ScTiO [P4/nmm] by r²SCAN => calculated density 4.51 g/cc, decomposition energy (negative if stable) 29 meV per atom, energy of cohesion 5.95 eV per atom, density of states at the Fermi energy 0.60 per eV per atom
orthorhombic Hf3BN2 [Immm] by r²SCAN => calculated density 12.90 g/cc, decomposition energy (negative if stable) 10 meV per atom, energy of cohesion 7.43 eV per atom, density of states at the Fermi energy 0.21 per eV per atom
tetragonal Zr2WSi2 [P4/mbm] by r²SCAN => calculated density 8.24 g/cc, decomposition energy (negative if stable) 27 meV per atom, energy of cohesion 6.51 eV per atom, density of states at the Fermi energy 0.28 per eV per atom
monoclinic Zn2Si2SbAs3 [C2] by r²SCAN => calculated density 4.84 g/cc, decomposition energy (negative if stable) 32 meV per atom, energy of cohesion 3.12 eV per atom
tetragonal PrCu2Sn2 [I4/mmm] by r2SCAN+rVV10 => calculated density 7.99 g/cc, decomposition energy (negative if stable) 21 meV per atom, density of states at the Fermi energy 0.27 per eV per atom
cubic Ba2MnTiO6 [Fm-3m] by r2SCAN+U => calculated density 6.38 g/cc, decomposition energy (negative if stable) 64 meV per atom
Pt2Cu3 [R-3m] by r²SCAN => calculated density 14.55 g/cc, decomposition energy (negative if stable) 33 meV per atom, energy of cohesion 4.75 eV per atom, density of states at the Fermi energy 0.36 per eV per atom
orthorhombic TaFeGe [Pnma], treated as non-magnetic by r²SCAN => calculated density 12.30 g/cc, energy of cohesion 5.67 eV per atom, density of states at the Fermi energy 0.726 per eV per atom
monoclinic Sc5SiTe5 [C2/m] by r2SCAN+rVV10 => calculated density 5.14 g/cc, decomposition energy (negative if stable) 33 meV per atom, energy of cohesion 4.80 eV per atom, density of states at the Fermi energy 0.27 per eV per atom
hexagonal ZnMoN2 [P63mc] by r²SCAN => calculated density 7.49 g/cc, decomposition energy (negative if stable) 8 meV per atom, energy of cohesion 4.60 eV per atom
monoclinic Zn3Mn3(AsO4)4 [P21/c] by r2SCAN+U => calculated density 4.56 g/cc, decomposition energy (negative if stable) 37 meV per atom
Cr3Rh7 [Amm2] by r²SCAN => calculated density 10.76 g/cc, decomposition energy (negative if stable) 51 meV per atom, energy of cohesion 4.94 eV per atom, density of states at the Fermi energy 0.91 per eV per atom
monoclinic La2Bi4O9 [C2] by r2SCAN+rVV10 => calculated density 8.40 g/cc, decomposition energy (negative if stable) 48 meV per atom, energy of cohesion 5.10 eV per atom
Ca3Zr2O7 [Cmcm] by r²SCAN => calculated density 4.20 g/cc, decomposition energy (negative if stable) 61 meV per atom, energy of cohesion 6.60 eV per atom
Ni3RuSi2 [Pmc21] by r²SCAN => calculated density 8.07 g/cc, decomposition energy (negative if stable) -10 meV per atom, energy of cohesion 5.47 eV per atom, density of states at the Fermi energy 0.35 per eV per atom
tetragonal Ni5InAs [P4/mmm] by r²SCAN => calculated density 8.96 g/cc, decomposition energy (negative if stable) 2 meV per atom, energy of cohesion 4.25 eV per atom, density of states at the Fermi energy 0.18 per eV per atom
B3 magnesium selenide by r2SCAN+rVV10 => calculated density 3.30 g/cc, decomposition energy (negative if stable) 19 meV per atom, energy of cohesion 3.71 eV per atom; vs lab value: MgSe (cubic): density = 4.2 g/cm³; MgSe (phase not stated): cohesive energy = 3.43 eV per atom (heats of formation)
ZrSi2-type hafnium digermanide by r²SCAN => calculated density 10.05 g/cc, decomposition energy (negative if stable) -22 meV per atom, density of states at the Fermi energy 0.261 per eV per atom
rhombohedral ZnPdF6 [R-3] by rev-vdW-DF2 => calculated density 4.87 g/cc, decomposition energy (negative if stable) -70 meV per atom; vs lab value: density = 4.9 g/cm³ (LiSbF6 type, X-ray)
hexagonal Zr3Co3Sb3H2 [P-62m] by r²SCAN => calculated density 8.35 g/cc, decomposition energy (negative if stable) 162 meV per atom, energy of cohesion 4.43 eV per atom, density of states at the Fermi energy 0.29 per eV per atom
monoclinic Nb2PdTe6 [C2/m] by r2SCAN+rVV10 => calculated density 7.15 g/cc, decomposition energy (negative if stable) 9 meV per atom, energy of cohesion 4.14 eV per atom, density of states at the Fermi energy 0.25 per eV per atom
chalcopyrite copper aluminium ditelluride by r2SCAN+rVV10 => calculated density 5.30 g/cc, decomposition energy (negative if stable) -33 meV per atom, energy of cohesion 3.60 eV per atom; vs lab value: density = 5.5 g/cm³ (chalcopyrite)
SrZnO2 [Pnma] by r2SCAN+rVV10 => calculated density 5.65 g/cc, decomposition energy (negative if stable) -14 meV per atom, energy of cohesion 4.69 eV per atom
D023 MnPd3 by r²SCAN => calculated density 10.46 g/cc, decomposition energy (negative if stable) -4 meV per atom, energy of cohesion 4.25 eV per atom, density of states at the Fermi energy 0.77 per eV per atom
tetragonal CuGaSiSe4 [I-4] by r²SCAN => calculated density 4.86 g/cc, decomposition energy (negative if stable) 8 meV per atom, energy of cohesion 3.62 eV per atom; vs lab value: CuGaSiSe4 (tetragonal): density = 4.74 g/cm³
rhombohedral Nb3C2 [R-3m] by r2SCAN+rVV10 => calculated density 7.79 g/cc, decomposition energy (negative if stable) 13 meV per atom, energy of cohesion 7.80 eV per atom, density of states at the Fermi energy 0.34 per eV per atom
cinnabar (mercury(II) sulfide) [P3221] by r2SCAN+rVV10 => calculated density 8.11 g/cc, decomposition energy (negative if stable) -158 meV per atom, energy of cohesion 2.15 eV per atom; vs lab value: density = 8.1 g/cm³ (cinnabar); HgS (phase not stated): cohesive energy = 398.3 kJ/mol, or 2.064 eV per atom (enthalpy of atomisation at 298 K)
Tl2SiSe3 [P-1] by r2SCAN+rVV10 => calculated density 6.51 g/cc, decomposition energy (negative if stable) -7 meV per atom, energy of cohesion 3.48 eV per atom; vs lab value: density = 6.49 g/cm³ (triclinic, X-ray density)
monoclinic Ag2SO3 (silver(I) sulfite) [P21/c] by r²SCAN => calculated density 5.59 g/cc, decomposition energy (negative if stable) 95 meV per atom, energy of cohesion 3.64 eV per atom; vs lab value: density = 5.4 g/cm³
orthorhombic IrF4 (iridium(IV) fluoride) [Fdd2] by r²SCAN => calculated density 6.96 g/cc, decomposition energy (negative if stable) 0 meV per atom, energy of cohesion 3.71 eV per atom
cubic La3Ga5O12 (lanthanum gallium garnet) [Ia-3d] by r²SCAN => calculated density 6.26 g/cc, decomposition energy (negative if stable) -1 meV per atom, energy of cohesion 5.75 eV per atom
AgS2 [Pa-3] by r2SCAN+rVV10 => calculated density 4.89 g/cc, decomposition energy (negative if stable) -39 meV per atom, energy of cohesion 3.20 eV per atom, density of states at the Fermi energy 0.44 per eV per atom